First-principles data

r2SCAN gives an H interstitial near where Si3N4 meets the (1-100) face of GaN (host a-Si3N4, depth from interface 2: 3.4 Å, bonded neighbors: 1 N at q = +1, 1 Si at q = -1) (remark: one site in one model; shallow levels aren't counted) a stable charge state across the GaN band gap of 1 e.